{"compound": "CV₂", "space_group": "P3̄m1", "method": "PET-MAD-S 1.6 (machine-learned potential)", "elastic stiffness coefficient c44 [GPa]": 64.06, "Poisson's ratio (Hill)": 0.268, "polycrystalline longitudinal sound velocity [km/s]": 7.933, "polycrystalline shear wave velocity [km/s]": 4.465, "θD from the mean sound velocity [K]": 670.2, "experimental value": "CV2 (phase not stated): Debye temperature 490 K (calorimetric, low-temperature specific heat)"}
{"compound": "TlGaY", "space_group": "P6̄2m", "method": "SevenNet-l3i5 (machine-learned potential)", "elastic stiffness coefficient c44 [GPa]": 12.21}
{"compound": "Li2IrOsO6", "space_group": "R-3", "method": "PET-OMat-S (machine-learned potential)", "elastic stiffness coefficient c44 [GPa]": 108.9}
{"compound": "ordered Hg₀.₅Zn₀.₅Se₀.₅Te₀.₅", "space_group": "R3m", "method": "PBEsol", "elastic stiffness coefficient c44 [GPa]": 16.11, "Poisson's ratio (Hill)": 0.343, "polycrystalline longitudinal sound velocity [km/s]": 3.204, "polycrystalline shear wave velocity [km/s]": 1.566, "θD from the mean sound velocity [K]": 171.8}
{"compound": "NiSi₂", "space_group": "Fm3̄m", "method": "rVV10", "elastic stiffness coefficient c44 [GPa]": 63.91}
{"compound": "LaAl2Pb2", "space_group": "P-3m1", "method": "SevenNet-l3i5 (machine-learned potential)", "elastic stiffness coefficient c44 [GPa]": 14.73, "Poisson's ratio (Hill)": 0.355, "polycrystalline longitudinal sound velocity [km/s]": 3.113, "polycrystalline shear wave velocity [km/s]": 1.475, "θD from the mean sound velocity [K]": 161.1}
{"compound": "Co₂IrTa", "space_group": "P4/mmm", "method": "MACE-MPA-0 (machine-learned potential)", "elastic stiffness coefficient c44 [GPa]": 179.4, "Poisson's ratio (Hill)": 0.286, "polycrystalline longitudinal sound velocity [km/s]": 5.621, "polycrystalline shear wave velocity [km/s]": 3.079, "θD from the mean sound velocity [K]": 432.1}
{"compound": "Ni2AgInBi", "space_group": "P3m1", "method": "SevenNet-0 (machine-learned potential)", "elastic stiffness coefficient c44 [GPa]": 17.56, "Poisson's ratio (Hill)": 0.397, "polycrystalline longitudinal sound velocity [km/s]": 3.412, "polycrystalline shear wave velocity [km/s]": 1.413, "θD from the mean sound velocity [K]": 179.1}
{"compound": "SnMg₃", "space_group": "Pm3̄m", "method": "PBEsol", "elastic stiffness coefficient c44 [GPa]": 24.38, "Poisson's ratio (Hill)": 0.263, "polycrystalline longitudinal sound velocity [km/s]": 4.702, "polycrystalline shear wave velocity [km/s]": 2.665, "θD from the mean sound velocity [K]": 314.9}
{"compound": "Mg5HgSe2Te4", "space_group": "P3m1", "method": "PET-MAD-S 1.6 (machine-learned potential)", "elastic stiffness coefficient c44 [GPa]": 10.99, "Poisson's ratio (Hill)": 0.348, "polycrystalline longitudinal sound velocity [km/s]": 3.615, "polycrystalline shear wave velocity [km/s]": 1.743, "θD from the mean sound velocity [K]": 184.8}
{"compound": "YC6", "space_group": "P63/mmc", "method": "MACE-MPA-0 (machine-learned potential)", "elastic stiffness coefficient c44 [GPa]": 40.93}
{"compound": "B2 AlNi", "space_group": "Pm3̄m", "method": "PBEsol", "elastic stiffness coefficient c44 [GPa]": 127.9, "Poisson's ratio (Hill)": 0.305, "polycrystalline longitudinal sound velocity [km/s]": 6.783, "polycrystalline shear wave velocity [km/s]": 3.592, "θD from the mean sound velocity [K]": 525.3, "experimental value": "C44 113 GPa (β2 (CsCl type), single crystal, 298 K), Poisson's ratio 0.313 (298 K)"}